Calculated properties

LDA run on tetragonal CaPd2Ge2 [I4/mmm], (100) slab, 8.7 Å film finished: density of states within about 0.2 eV of the Fermi level = 0.546 states/eV per atom
PBEsol run on trigonal YSc2N3 [P-3m1], (10-10) slab, 5.6 Å film finished: density of states within about 0.2 eV of the Fermi level = 0.447 states/eV per atom
r2SCAN run on orthorhombic NbMo2 [Fmmm], (010) slab, 9.0 Å film finished: density of states within about 0.2 eV of the Fermi level = 0.729 states/eV per atom
PBE+D3(BJ) run on SbNbS4 [P2/m], sheet, 2 layers finished: density of states within about 0.2 eV of the Fermi level = 0.180 states/eV per atom
PBEsol run on orthorhombic PdNiSi2 [Pmn2_1], (010) slab, 5.4 Å film finished: density of states within about 0.2 eV of the Fermi level = 0.735 states/eV per atom
PBE run on nickel monosilicide (NiSi), (001) film, about 8 Å thick, with Pd for the outermost Ni finished: density of states within about 0.2 eV of the Fermi level = 0.411 states/eV per atom
PBEsol run on orthorhombic FeNiB2 [Pmn2_1], (010) slab, 10.4 Å film (remark: doubtful) finished: density of states within about 0.2 eV of the Fermi level = 0.769 states/eV per atom
PBEsol run on orthorhombic Ta2NbGe4Si2 [C222], (001) slab, 13.4 Å film finished: density of states within about 0.2 eV of the Fermi level = 0.682 states/eV per atom
PBEsol run on orthorhombic iron diantimonide (FeSb2) [Pnnm], (010) slab, 9.6 Å film (remark: doubtful) finished: density of states within about 0.2 eV of the Fermi level = 0.821 states/eV per atom
PBEsol run on hcp Cd [P63/mmc], (0001) surface, 7.9 Å film (remark: doubtful: the k-mesh, or the interpolation on it, may be too coarse) finished: density of states within about 0.2 eV of the Fermi level = 0.355 states/eV per atom
optB86b-vdW run on orthorhombic TiPtSi2 [Pmc2_1] finished: density of states within about 0.2 eV of the Fermi level = 0.603 states/eV per atom
r2SCAN run on Pd2PtCo3O6, (100) film, about 13 Å thick (on the ordered crystal's own axes), with Se for the outermost O finished: density of states within about 0.2 eV of the Fermi level = 0.224 states/eV per atom
PBE run on monoclinic CoNiSi4 [C2/m], (100) slab, 12.3 Å film finished: density of states within about 0.2 eV of the Fermi level = 0.262 states/eV per atom
LDA run on monoclinic Ni3Al4 [C2/m], (001) slab, 9.1 Å film (remark: doubtful) finished: density of states within about 0.2 eV of the Fermi level = 0.529 states/eV per atom
PBE run on TaGa3, (100) film, about 10 Å thick finished: density of states within about 0.2 eV of the Fermi level = 0.425 states/eV per atom
vdW-DF-C09 run on hexagonal CoAgCu2 [P-6m2], (11-20) slab, 7.8 Å film finished: density of states within about 0.2 eV of the Fermi level = 0.732 states/eV per atom, spin polarisation near the Fermi level = -45.82 %, largest spin moment on one atom = 1.768 μB